Computed values

- GeHf₃O₈ (space group P4̄m2, #115): DFT (PBEsol) D_calc 3.727 g/cm^3, mean nearest-neighbour (NN) spacing 1.849 Å, lattice parameter a 6.142 Å, unit cell dimension c 8.692 Å, average nearest-neighbor distance at the 4-coordinate Hf site 1.928 Å
- antiperovskite La3InN (space group Pm-3m), -1.2% biaxial strain in the (001) plane: DFT (PBEsol) D_calc 7.103 g/cm^3, mean nearest-neighbour (NN) spacing 2.718 Å, d_min(In–first shell) 3.538 Å, distance from indium to the furthest atom in its first coordination sphere 3.570 Å, strain perpendicular to the (001) plane 0.623 %; vs observed: unstrained La3InN (cubic, Pm-3m): density = 6.821 g/cm³ (calculated from X-ray lattice parameter)